When Im-3m Na(110)/P212121 BaSiO3(001) is calculated with r²SCAN+rVV10, the shortest nearest-neighbour distance across the interface is 2.30 Å and the interface dipole barrier is 1.17 eV.
When PdIn on GaAs(001) is calculated with DFT (r2SCAN), the interfacial energy per unit area (γ_int) is 0.910 J/m².
When Fm-3m Cu(111) on P6222 CrSi2(10-10) is calculated with r²SCAN+rVV10, the shortest nearest-neighbour distance across the interface is 2.24 Å.
We ran r²SCAN+rVV10 with HSE06 band edges on Pnma MoO3(100) on C2/m As2Te3(001) and found that its ΔE_v (MoO3 relative to As2Te3) is -3.27 eV and its ΔE_c (MoO3 relative to As2Te3) is -0.733 eV.
We ran r²SCAN+rVV10 with HSE06 band edges on ML phosphorene supported on NiTe2 (remark: this method failed a lab check: a barrier's change between two contacts, against spectra) and found that its n-type Schottky barrier is 0.723 eV and its p-type Schottky barrier is 0.794 eV.
When P63/mmc CaIn2P2(0001)/I4122 CdAs2(100) is calculated with r²SCAN+rVV10, the separation work is 1.31 J/m², the shortest nearest-neighbour distance across the interface is 2.61 Å and the interface dipole barrier is 0.161 eV.
We ran HSE06 with spin–orbit coupling on an AlAs0.25Sb0.75/GaP0.0625Sb0.9375 heterostructure, pseudomorphic on In0.875Al0.125As(001) and found that its ΔE_c (GaP0.0625Sb0.9375 relative to AlAs0.25Sb0.75) is -0.259 eV, its ΔE_v (AlAs0.25Sb0.75 relative to GaP0.0625Sb0.9375) is -0.573 eV, its computed E_g(AlAs0.25Sb0.75) is 1.47 eV and its computed E_g(GaP0.0625Sb0.9375) is 0.642 eV.
When amorphous Al0.6Zr0.4O1.7 on GaN is calculated with DFT (r2SCAN) (remark: a learned potential made the glass), the density ρ of the insulating film is 4.01 g cm⁻³ and the ε_∞ of the gate dielectric is 3.43.